Q: What does r2SCAN give for a neutral C monovacancy (site 4 of 4) in ordered SnSi$_{2.5}$Ge$_{1.5}$C$_{2}$ [P1] (28-atom cell)?
A: The D(E) averaged from about 0.4 eV below to about 0.4 eV above E$_{F}$ is 0.183 states/eV per atom.

Task: estimate the HSE12s+SOC result for the (100) surface of ordered In$_{0.8}$Ga$_{0.2}$P$_{0.8}$Sb$_{0.2}$ [Imm2] (4.2 Å film).
Answer: EA 3.82 eV

Q: What does SOGGA give for the (001) surface of LaRhSi$_{2}$ [Cmcm] (8.4 Å film)?
A: The D(E) averaged from about 0.2 eV below to about 0.2 eV above E$_{F}$ is 0.604 states/eV per atom.

Q: What does PBEsol give for the (001) surface of In2Te [C2/m] (12.4 Å film) (remark: doubtful)?
A: The vacuum work function is 4.32 eV.

Q: What does r2SCAN give for the (110) surface of Ca$_{2}$BiF [P2$_{1}$/c] (10.6 Å film)?
A: The calculated VBM–CBM gap is 1.18 eV.

Task: estimate the PBEsol result for a slab model of the (11-20) surface of KIrS$_{2}$ (about 11 Å thick (on the ordered crystal's own axes), with Ag for the outermost K).
Answer: EA 4.60 eV

Q: What does HSE06 give for a neutral Sc monovacancy in ScPd$_{6}$Sb [P4/mmm] (32-atom cell, from the pure elements) (remark: doubtful: it includes the strain energy of another functional's geometry)?
A: The E$_{f}$ is 4.65 eV.

Task: estimate the PBEsol result for the (100) surface of W$_{7}$Ag [Cmmm] (7.9 Å film).
Answer: vacuum work function 4.33 eV